Calculated properties

| Crystal | Space group | Case | Method | Computed min. direct gap [eV] |
|---|---|---|---|---|
| ordered PtS0.75SeTe0.25 | Pm, no. 6 | free-standing 2D crystal, 1-layer slab | LDA | 0.721 |